Si–N bond cleavage in SiF3-NHBH2 (a cluster model of SiBN) by H3PO4 in aqueous solution (plus 3 explicit H2O, etchant conc. 1 M, proceeding associatively) was studied in PBE0-D3(BJ)/SMD//B3LYP-D4 (remark: this method missed its lab check; ωB97M-V's Si-N barriers are far below those from measured etch rates), where its Gibbs energy barrier at 25 °C (largest rise from the reactants or any minimum reached first) equals 56.3 kJ/mol and its log10 of the Eyring rate per bond in s⁻¹ (25 °C, 1 mol/L of etchant) equals 2.9. Within ωB97M-V/C-PCM//B3LYP-D4, the aqueous cleavage of the Si-Si bond of SiH2-Si on an edge of a ten-atom cage cut from silicon and capped with H, as on a (100) face (a cluster model of silicon) by HF2⁻ with NH4⁺ (3 further explicit waters, etchant at 1 mol/L, its parts already together, associative path) (remark: this method missed its lab check; rough, as its top isn't a saddle; B3LYP-D4 and ωB97M-V disagree, so the saddle may be misplaced) is found to have a Gibbs energy barrier at 25 °C (largest rise from the reactants or any minimum reached first) of 106.2 kJ/mol and a log10 of the Eyring rate per bond in s⁻¹ (25 °C, 1 mol/L of preassociated etchant) of -5.8. the aqueous cleavage of the In-O bond of In(OH)2(H2O)-OIn(OH)2(H2O) (a cluster model of In2O3) by acetic acid (3 further explicit waters, etchant at 1 mol/L, a path on which the metal first binds the new group) was studied in r2SCAN-D4/SMD//B3LYP-D4 (remark: this method missed its lab check; the metal has fewer neighbors than in many solids, so may react far more easily than its film; the metal may hold too few waters; ωB97M-V's barriers on metals are below measured ones; forms with a further bridge, which can be much lower, were left out), where its Gibbs energy barrier at 25 °C (largest rise from the reactants or any minimum reached first) equals 40.2 kJ/mol and its log10 of the Eyring rate per bond in s⁻¹ (25 °C, 1 mol/L of etchant) equals 5.7. aqueous-phase silicon–nitrogen bond scission by two HF in silicon nitride modeled as the Si(NHSiH3)2(NH2)-NHSiH3 cluster (associative reaction path, 1 M etchant as a preformed complex, 3 added explicit waters) was studied in ωB97M-V/SMD//B3LYP-D4 (remark: this method missed its lab check; ωB97M-V's Si-N barriers are far below those from measured etch rates), where its Gibbs energy barrier at 25 °C (largest rise from the reactants or any minimum reached first) equals 34.4 kJ/mol and its log10 of the Eyring rate per bond in s⁻¹ (25 °C, 1 mol/L of preassociated etchant) equals 6.8. the aqueous cleavage of the Hf-O bond of HfF3-OSi(OH)3 (a cluster model of a silicate of Hf) by acid hydrolysis with H3O⁺ (3 further explicit waters, etchant at 1 mol/L, hydrolysis) was studied in ωB97M-V/C-PCM//B3LYP-D4 (remark: this method missed its lab check; B3LYP-D4 and ωB97M-V disagree, so the saddle may be misplaced; the metal has fewer neighbors than in many solids, so may react far more easily than its film; the metal may hold too few waters; ωB97M-V's barriers on metals are below measured ones; forms with a further bridge, which can be much lower, were left out), where its Gibbs energy barrier at 25 °C (largest rise from the reactants or any minimum reached first) equals 0.0 kJ/mol and its log10 of the Eyring rate per bond in s⁻¹ (25 °C, 1 mol/L of etchant) equals 12.8. Si–Si bond cleavage in the silicon cluster model SiH3-SiH3 by HF in water (6 additional explicit waters, etchant concentration 1 mol/L, associative mechanism, alternative to the lowest-energy path located) was studied in r2SCAN-D4/SMD//B3LYP-D4 (remark: this method missed its lab check; rough, as a constrained structure stands in for a saddle), where its Gibbs energy barrier at 25 °C (largest rise from the reactants or any minimum reached first) equals 113.2 kJ/mol. Within ωB97M-V/C-PCM//B3LYP-D4, the aqueous cleavage of the Si-H bond of Si-H at a corner of a ten-atom cage cut from silicon and capped with H, as on a (111) face (a cluster model of silicon) by water (helped by NH3) (plus 3 explicit H2O, etchant conc. 1 M, proceeding associatively) (remark: this method missed its lab check) is found to have a Gibbs energy barrier at 25 °C (largest rise from the reactants or any minimum reached first) of 129.1 kJ/mol and a log10 of the Eyring rate per bond in s⁻¹ (25 °C, 1 mol/L of etchant) of -9.8. Si(OSiH3)(OH)2–OH + H2O (aqueous Si–O cleavage assisted by H3PO4, SiO2 cluster model) (3 additional explicit waters, etchant concentration 1 mol/L, associative mechanism, alternative to the lowest-energy path located) was studied in PBE0-D3(BJ)/SMD//B3LYP-D4 (remark: this method missed its lab check; the vibrations don't confirm a saddle), where its Gibbs energy barrier at 25 °C (largest rise from the reactants or any minimum reached first) equals 77.5 kJ/mol. the aqueous cleavage of the Si-O bond of Si(OH)3-OH by water (helped by NH4⁺) (3 additional explicit waters, etchant concentration 1 mol/L, associative mechanism, alternative to the lowest-energy path located) was studied in PBE0-D3(BJ)/SMD//B3LYP-D4 (remark: this method missed its lab check), where its Gibbs energy barrier at 25 °C (largest rise from the reactants or any minimum reached first) equals 85.7 kJ/mol. Within LC-ωPBE-D3(BJ)/SMD//B3LYP-D4, Ge cluster model GeH2(GeH3)-GeH3 undergoing Ge-Ge oxidation by HO2⁻ in water (single-step oxidation, etchant concentration 1 mol L⁻¹, no added explicit H2O) (remark: this method missed its lab check; with so few waters the barrier may be far off; ωB97M-V's barriers for Ge and SiGe are far above those from measured etch rates) is found to have a Gibbs energy barrier at 25 °C (largest rise from the reactants or any minimum reached first) of 114.8 kJ/mol and a log10 of the Eyring rate per bond in s⁻¹ (25 °C, 1 mol/L of etchant) of -7.3. the Ge-H bond cleavage of cluster Ge(SiH3)3-H (SiGe model) by OH⁻(aq) with N(CH3)4⁺(aq) (+3 explicit H2O, [etchant] = 1 mol/L, preassociated, alternative path 2 (not the lowest), associative) was studied in LC-ωPBE-D3(BJ)/SMD//B3LYP-D4 (remark: this method missed its lab check; ωB97M-V's barriers for Ge and SiGe are far above those from measured etch rates), where its Gibbs energy barrier at 25 °C (largest rise from the reactants or any minimum reached first) equals 127.1 kJ/mol. the aqueous oxidation of the Si-Si bond of SiH(OSiH3)(SiH3)-SiH3 (a cluster model of silicon's native oxide) by ClO⁻ (alternative path (not the lowest found) via multi-step oxidation, 3 extra explicit waters, 1 M etchant) was studied in ωB97M-V/SMD//B3LYP-D4 (remark: this method missed its lab check; only the oxidant's O transfer was searched, and its Cl transfer may be much faster), where its Gibbs energy barrier at 25 °C (largest rise from the reactants or any minimum reached first) equals 45.6 kJ/mol. Within PBE0-D3(BJ)/SMD//B3LYP-D4, the reaction of the HF2⁻ anion with SiH2(GeH3)–GeH3 (model compound for SiGe) that cleaves the Si–Ge linkage in water (plus 4 explicit H2O, etchant conc. 1 M, proceeding associatively) (remark: this method missed its lab check; ωB97M-V's barriers for Ge and SiGe are far above those from measured etch rates) is found to have a Gibbs energy barrier at 25 °C (largest rise from the reactants or any minimum reached first) of 91.1 kJ/mol and a log10 of the Eyring rate per bond in s⁻¹ (25 °C, 1 mol/L of etchant) of -3.2. the Si–N bond-breaking reaction between HF2⁻ and a cluster mimicking silicon nitride (Si(NH2)2(OH)-NHSiH3) under aqueous conditions (2 additional explicit waters, etchant concentration 1 mol/L, associative mechanism, alternative to the lowest-energy path located) was studied in PBE0-D3(BJ)/SMD//B3LYP-D4 (remark: this method missed its lab check; ωB97M-V's Si-N barriers are far below those from measured etch rates), where its Gibbs energy barrier at 25 °C (largest rise from the reactants or any minimum reached first) equals 78.5 kJ/mol. Within LC-ωPBE-D3(BJ)/SMD//B3LYP-D4, the aqueous cleavage of the Si-O bond of Si(CH3)(OH)2-OSi(OH)3 (a cluster model of a low-k organosilicate) by H3PO4 with H3O⁺ (3 further explicit waters, etchant at 1 mol/L, its parts already together, an alternative to the lowest path found, associative path) (remark: this method missed its lab check) is found to have a Gibbs energy barrier at 25 °C (largest rise from the reactants or any minimum reached first) of 80.4 kJ/mol. Within LC-ωPBE-D3(BJ)/SMD//B3LYP-D4, the aluminum silicate model compound SiF3-OAl(OH)2(H2O) undergoing neutral Si–O hydrolysis in aqueous medium (pure water, 3 explicit water molecules added, via the associative pathway) (remark: this method missed its lab check; the metal has fewer neighbors than in many solids, so may react far more easily than its film; the metal may hold too few waters; forms with a further bridge, which can be much lower, were left out) is found to have a Gibbs energy barrier at 25 °C (largest rise from the reactants or any minimum reached first) of 45.7 kJ/mol and a log10 of the Eyring rate per bond in s⁻¹ (25 °C, in pure water) of 4.8. neutral Ti–O bond hydrolysis in Ti(OH)2F–OTi(OH)3 (TiO2 cluster model) in water (pure-water hydrolysis, 3 explicit water molecules added) was studied in ωB97M-V/C-PCM//B3LYP-D4 (remark: this method missed its lab check; the metal has fewer neighbors than in many solids, so may react far more easily than its film; the metal may hold too few waters; ωB97M-V's barriers on metals are below measured ones; forms with a further bridge, which can be much lower, were left out), where its Gibbs energy barrier at 25 °C (largest rise from the reactants or any minimum reached first) equals 59.9 kJ/mol and its log10 of the Eyring rate per bond in s⁻¹ (25 °C, in pure water) equals 2.3. Within LC-ωPBE-D3(BJ)/SMD//B3LYP-D4, the aqueous oxidation of the Si-H bond of Si(OSiH3)2(SiH3)-H (a cluster model of silicon's native oxide) by H2O2 with F⁻ (+3 explicit H2O, [preassociated etchant] = 1 M, stepwise oxidation) (remark: this method missed its lab check) is found to have a Gibbs energy barrier at 25 °C (largest rise from the reactants or any minimum reached first) of 108.5 kJ/mol and a log10 of the Eyring rate per bond in s⁻¹ (25 °C, 1 mol/L of preassociated etchant) of -6.2. Within ωB97M-V/C-PCM//B3LYP-D4, the aqueous oxidation of the Si-H bond of Si-H on the dimer of a nine-atom cage cut from Si(100) and capped with H (a cluster model of silicon) by H2O2 with NH3 (+3 explicit H2O, [preassociated etchant] = 1 M, stepwise oxidation) (remark: this method missed its lab check; probably too high, as this functional overestimates saddles with a long O-O bond) is found to have a Gibbs energy barrier at 25 °C (largest rise from the reactants or any minimum reached first) of 122.8 kJ/mol and a log10 of the Eyring rate per bond in s⁻¹ (25 °C, 1 mol/L of preassociated etchant) of -8.7. Within ωB97M-V/SMD//B3LYP-D4, Si(OSiH3)(CH3)2–OSiH3 + H2PO4⁻(aq) (Si–O cleavage, low-k SiCOH cluster model) (plus 3 explicit H2O, etchant conc. 1 M, proceeding associatively) (remark: this method missed its lab check) is found to have a Gibbs energy barrier at 25 °C (largest rise from the reactants or any minimum reached first) of 86.7 kJ/mol, a log10 of the Eyring rate per bond in s⁻¹ (25 °C, 1 mol/L of etchant) of -2.4 and a log10 of the second-order Eyring rate constant per bond in L mol⁻¹ s⁻¹ (25 °C, dilute limit) of -2.4. Within LC-ωPBE-D3(BJ)/SMD//B3LYP-D4, Si–N bond cleavage in water of the SiON model cluster Si(OSiH3)3–NHSiH3 by OH⁻ accompanied by N(CH3)4⁺ (associative reaction path, 1 M etchant as a preformed complex, 3 added explicit waters) (remark: this method missed its lab check; ωB97M-V's Si-N barriers are far below those from measured etch rates) is found to have a Gibbs energy barrier at 25 °C (largest rise from the reactants or any minimum reached first) of 48.2 kJ/mol and a log10 of the Eyring rate per bond in s⁻¹ (25 °C, 1 mol/L of preassociated etchant) of 4.4. neutral Si–N hydrolysis of Si(NH2)3-NH2 (Si3N4 cluster model) in water (associative mechanism in pure water, 4 extra explicit H2O, alternative to the lowest-energy path found) was studied in LC-ωPBE-D3(BJ)/SMD//B3LYP-D4 (remark: this method missed its lab check; ωB97M-V's Si-N barriers are far below those from measured etch rates), where its Gibbs energy barrier at 25 °C (largest rise from the reactants or any minimum reached first) equals 76.0 kJ/mol. Within LC-ωPBE-D3(BJ)/SMD//B3LYP-D4, the aqueous oxidation of the Si-H bond of SiH(OH)2-H by H2O2 (3 further explicit waters, etchant at 1 mol/L, a second alternative to the lowest path found, multistep oxidation) (remark: this method missed its lab check) is found to have a Gibbs energy barrier at 25 °C (largest rise from the reactants or any minimum reached first) of 150.4 kJ/mol. the oxidation of the Ge–Si bond in the SiGe cluster model Ge(SiH3)2(OH)-SiH3 by ClO⁻ in water (1 M etchant, +3 explicit H2O, multi-step oxidation) was studied in ωB97M-V/C-PCM//B3LYP-D4 (remark: this method missed its lab check; only the oxidant's O transfer was searched, and its Cl transfer may be much faster; ωB97M-V's barriers for Ge and SiGe are far above those from measured etch rates), where its Gibbs energy barrier at 25 °C (largest rise from the reactants or any minimum reached first) equals 33.0 kJ/mol and its log10 of the Eyring rate per bond in s⁻¹ (25 °C, 1 mol/L of etchant) equals 7.0. Within ωB97M-V/C-PCM//B3LYP-D4, Ge–Si oxidation by H2O2(aq) in SiGe modeled as the GeH(OH)2-SiH3 cluster (3 further explicit waters, etchant at 1 mol/L, a second alternative to the lowest path found, multistep oxidation) (remark: this method missed its lab check; rough, as a constrained structure stands in for a saddle; ωB97M-V's barriers for Ge and SiGe are far above those from measured etch rates) is found to have a Gibbs energy barrier at 25 °C (largest rise from the reactants or any minimum reached first) of 86.6 kJ/mol. the aqueous cleavage of the Si-Si bond of SiF3-SiH2PH2 (a cluster model of phosphorus-doped silicon) by F⁻ (plus 3 explicit H2O, etchant conc. 1 M, proceeding associatively) was studied in ωB97M-V/SMD//B3LYP-D4 (remark: this method missed its lab check), where its Gibbs energy barrier at 25 °C (largest rise from the reactants or any minimum reached first) equals 67.5 kJ/mol, its log10 of the Eyring rate per bond in s⁻¹ (25 °C, 1 mol/L of etchant) equals 1.0 and its log10 of the second-order Eyring rate constant per bond in L mol⁻¹ s⁻¹ (25 °C, dilute limit) equals 5.1. Within r2SCAN-D4/SMD//B3LYP-D4, the reaction of the OH⁻ anion with Si(OH)2F–OSiH3 (model compound for SiO2) that cleaves the Si–O linkage in water (plus 6 explicit H2O, etchant conc. 1 M, proceeding associatively) (remark: this method missed its lab check) is found to have a Gibbs energy barrier at 25 °C (largest rise from the reactants or any minimum reached first) of 51.3 kJ/mol and a log10 of the Eyring rate per bond in s⁻¹ (25 °C, 1 mol/L of etchant) of 3.8. Within ωB97M-V/SMD//B3LYP-D4, the aqueous cleavage of the Si-Ge bond of Si(GeH3)3-GeH3 (a cluster model of SiGe) by OH⁻ with N(CH3)4⁺ (3 further explicit waters, etchant at 1 mol/L, its parts already together, associative path) (remark: this method missed its lab check; ωB97M-V's barriers for Ge and SiGe are far above those from measured etch rates) is found to have a Gibbs energy barrier at 25 °C (largest rise from the reactants or any minimum reached first) of 44.1 kJ/mol and a log10 of the Eyring rate per bond in s⁻¹ (25 °C, 1 mol/L of preassociated etchant) of 5.1. the aqueous cleavage of the B-O bond of B(OH)2-OSi(OH)3 (a cluster model of borosilicate glass) by water (2 further explicit waters, in pure water, associative path) was studied in r2SCAN-D4/SMD//B3LYP-D4 (remark: this method missed its lab check), where its Gibbs energy barrier at 25 °C (largest rise from the reactants or any minimum reached first) equals 57.0 kJ/mol and its log10 of the Eyring rate per bond in s⁻¹ (25 °C, in pure water) equals 2.8. Within ωB97M-V/C-PCM//B3LYP-D4, W–N bond cleavage in WO2(OH)-NHWO2OH (a cluster model of an oxidized tungsten nitride surface) by H3PO4 in aqueous solution (3 extra explicit H2O, [etchant] = 1 M, incoming ligand coordinates to the metal first) (remark: this method missed its lab check; the vibrations don't confirm a saddle; the metal has fewer neighbors than in many solids, so may react far more easily than its film; the metal may hold too few waters; ωB97M-V's barriers on metals are below measured ones; forms with a further bridge, which can be much lower, were left out) is found to have a Gibbs energy barrier at 25 °C (largest rise from the reactants or any minimum reached first) of 37.5 kJ/mol and a log10 of the Eyring rate per bond in s⁻¹ (25 °C, 1 mol/L of etchant) of 6.2. Within ωB97M-V/C-PCM//B3LYP-D4, the aqueous cleavage of the In-P bond of In(OH)2(H2O)-PH2 (a cluster model of InP) by OH⁻ (1 further explicit water, etchant at 1 mol/L, a second alternative to the lowest path found, hydrolysis) (remark: this method missed its lab check; the metal has fewer neighbors than in many solids, so may react far more easily than its film; the metal may hold too few waters; with so few waters the barrier may be far off; ωB97M-V's barriers on metals are below measured ones) is found to have a Gibbs energy barrier at 25 °C (largest rise from the reactants or any minimum reached first) of 134.9 kJ/mol. Within r2SCAN-D4/SMD//B3LYP-D4, Si(OSiH3)(OH)2–CH3 + NH2O⁻(aq) (Si–C cleavage, low-k SiCOH cluster model) (plus 3 explicit H2O, etchant conc. 1 M, proceeding associatively) (remark: this method missed its lab check; B3LYP-D4 and ωB97M-V disagree, so the saddle may be misplaced) is found to have a Gibbs energy barrier at 25 °C (largest rise from the reactants or any minimum reached first) of 148.8 kJ/mol and a log10 of the Eyring rate per bond in s⁻¹ (25 °C, 1 mol/L of etchant) of -13.3.